Simulation summary

Compound	System	Functional	Remark	Result
Si–Si bond scission in SiH₂(OH)-SiH₃ (Si cluster model) by aqueous F⁻ in the presence of NH₄⁺	3 extra explicit H2O, [preassociated etchant] = 1 M, associative mechanism	PBE0-D3(BJ)/SMD//B3LYP-D4	this method missed its lab check	Gibbs energy change ΔG for forming the prereaction complex from the separated reactants at 25 °C 13.7 kJ mol⁻¹; ΔG‡(TS1) vs. separated reactants (Si–F formation, 25 °C) 45.0 kJ mol⁻¹; Gibbs free energy of the first intermediate (adduct) relative to the separated reactants at 25 °C 31.0 kJ mol⁻¹; G(TS2) − G(separated reactants) for the Si–Si bond-breaking step at 25 °C 59.7 kJ mol⁻¹; ΔG of the second intermediate vs. separated reactants (bond broken, new group bound to the center, 25 °C) 45.9 kJ mol⁻¹; Gibbs energy ΔG of the post-reactive complex relative to the reactants at infinite separation (25 °C) -65.4 kJ mol⁻¹
acid hydrolysis of the Si–N bond in the silicon nitride cluster model SiF₃-NHSi(OH)₃ by H₃O⁺ in aqueous solution	3 additional explicit water molecules, 1 M etchant, associative mechanism	ωB97M-V/SMD//B3LYP-D4	this method missed its lab check	Gibbs energy change ΔG for forming the prereaction complex from the separated reactants at 25 °C 30.9 kJ mol⁻¹; ΔG‡(TS1) vs. separated reactants (Si–O formation, 25 °C) 52.7 kJ mol⁻¹; Gibbs free energy of the first intermediate (adduct) relative to the separated reactants at 25 °C 43.0 kJ mol⁻¹; G(TS2) − G(separated reactants) for H transfer at 25 °C 55.9 kJ mol⁻¹; ΔG(IM2) relative to isolated reactants (adduct, T = 25 °C) 54.1 kJ mol⁻¹; free energy of the H-transfer transition state TS3 relative to the isolated reactants at 25 °C 57.8 kJ mol⁻¹
the aqueous oxidation of the Si-Si bond of SiH3-SiH3 (a cluster model of silicon) by HO2⁻	2 further explicit waters, etchant at 1 mol/L, multistep oxidation	LC-ωPBE-D3(BJ)/SMD//B3LYP-D4	this method missed its lab check	Gibbs energy change ΔG for forming the prereaction complex from the separated reactants at 25 °C 33.0 kJ mol⁻¹; ΔG‡(TS1) vs. separated reactants (Si–O formation, 25 °C) 35.0 kJ mol⁻¹; Gibbs energy of the uncleaved intermediate referenced to infinitely separated reactants at 25 °C 35.9 kJ mol⁻¹; G(TS2) − G(separated reactants) at 25 °C (TS2: Si–O formation, Si–Si and O–O cleavage) 85.2 kJ mol⁻¹; Gibbs energy ΔG of the post-reactive complex relative to the reactants at infinite separation (25 °C) -482.4 kJ mol⁻¹
Si-Si bond cleavage in Si(OH)₃-SiH(SiH₃)₂ (a cluster model of silicon) by OH⁻ in aqueous solution	3 additional explicit water molecules, 1 M etchant, associative mechanism	r2SCAN-D4/SMD//B3LYP-D4	this method missed its lab check	Gibbs energy change ΔG for forming the prereaction complex from the separated reactants at 25 °C -23.9 kJ mol⁻¹; Gibbs free energy of the first transition state (Si-O bond formation and H transfer) relative to the separated reactants at 25 °C 31.2 kJ mol⁻¹; Gibbs free energy of the first intermediate (adduct) relative to the separated reactants at 25 °C 6.9 kJ mol⁻¹; ΔG of the second intermediate vs. separated reactants (bond broken, new group bound to the center, 25 °C) -44.8 kJ mol⁻¹; free energy of the H-transfer transition state TS3 relative to the isolated reactants at 25 °C -43.0 kJ mol⁻¹; Gibbs energy ΔG of the post-reactive complex relative to the reactants at infinite separation (25 °C) -104.6 kJ mol⁻¹
In(NH₂)₂(NH₃)-NHIn(NH₂)₂(NH₃) + H₂O₂(aq) In-N bond-cleavage step without O-O scission, on a cluster model of InN	3 additional explicit waters, etchant concentration 1 mol/L, via initial coordination of the entering group to the metal	ωB97M-V/SMD//B3LYP-D4	this method missed its lab check; includes the metal's uptake of water; the metal may hold too few waters; forms with a further bridge, which can be much lower, were left out	Gibbs energy change ΔG for forming the prereaction complex from the separated reactants at 25 °C -197.3 kJ mol⁻¹; ΔG‡(TS1) vs. separated reactants (In–O formation, 25 °C) -183.8 kJ mol⁻¹; ΔG of the intermediate vs. separated reactants (bond intact, new ligand other than H2O on the metal, 25 °C) -214.9 kJ mol⁻¹; G_rel(TS2) at 25 °C (In–N bond rupture, isolated reactants = 0) -169.4 kJ mol⁻¹; Gibbs energy ΔG of the post-reactive complex relative to the reactants at infinite separation (25 °C) -193.2 kJ mol⁻¹
aqueous wet-etch step in which two HF together break the Si-N bond of the SiCN model Si(CH₃)₂(NH₂)-NHSiH₃	3 extra explicit H2O, [preassociated etchant] = 1 M, associative mechanism	PBE0-D3(BJ)/SMD//B3LYP-D4	this method missed its lab check	Gibbs energy change ΔG for forming the prereaction complex from the separated reactants at 25 °C -24.8 kJ mol⁻¹; Gibbs free energy of the first transition state (Si-F bond formation and H transfer) relative to the separated reactants at 25 °C 13.6 kJ mol⁻¹; Gibbs free energy of the first intermediate (adduct) relative to the separated reactants at 25 °C -26.0 kJ mol⁻¹; Gibbs energy ΔG at 25 °C of transition state 2 (2 hydrogen transfers) referenced to infinitely separated reactants -10.4 kJ mol⁻¹; ΔG(IM2) relative to isolated reactants (adduct, T = 25 °C) -32.2 kJ mol⁻¹; free energy at 25 °C of the third activated complex (cleavage of the Si-N bond) with the separated reactants taken as zero -7.4 kJ mol⁻¹
Si-N bond scission by aqueous H₃PO₄ in SiF₃-N(SiH₃)₂ (a model cluster for Si3N4)	6 additional explicit water molecules, 1 M etchant, associative mechanism	ωB97M-V/C-PCM//B3LYP-D4	this method missed its lab check	Gibbs energy change ΔG for forming the prereaction complex from the separated reactants at 25 °C 38.8 kJ mol⁻¹; Gibbs free energy of the first transition state (Si-O bond formation and H transfer) relative to the separated reactants at 25 °C 42.3 kJ mol⁻¹; Gibbs free energy of the first intermediate (adduct) relative to the separated reactants at 25 °C 28.2 kJ mol⁻¹; G(TS2) − G(separated reactants) for H transfer at 25 °C 48.7 kJ mol⁻¹; ΔG(IM2) relative to isolated reactants (adduct, T = 25 °C) 21.8 kJ mol⁻¹; free energy at 25 °C of the third activated complex (cleavage of the Si-N bond) with the separated reactants taken as zero 50.8 kJ mol⁻¹
reaction of the HF₂⁻ anion with Hf(OH)₃–OHf(OH)₃ (model compound for HfO₂) that cleaves the Hf–O linkage in water	4 additional explicit waters, etchant concentration 1 mol/L, via initial coordination of the entering group to the metal	LC-ωPBE-D3(BJ)/SMD//B3LYP-D4	this method missed its lab check; includes the metal's uptake of water; the metal may hold too few waters; forms with a further bridge, which can be much lower, were left out	Gibbs energy change ΔG for forming the prereaction complex from the separated reactants at 25 °C -118.8 kJ mol⁻¹; ΔG‡(TS1) vs. separated reactants (Hf–F formation, 25 °C) -76.1 kJ mol⁻¹; Gibbs free energy of the first intermediate (bond intact, new non-water ligand on the metal) relative to the separated reactants at 25 °C -150.1 kJ mol⁻¹; Gibbs free energy change ΔG on going from the separated reactants to the second TS (Hf–F bond formation) at 25 °C -110.0 kJ mol⁻¹; G_rel of intermediate 2 after coordination of a new non-water ligand to the metal and before bond cleavage (25 °C, reference: separated reactants) -181.8 kJ mol⁻¹; free energy at 25 °C of the third activated complex (cleavage of the Hf-O bond) with the separated reactants taken as zero -123.6 kJ mol⁻¹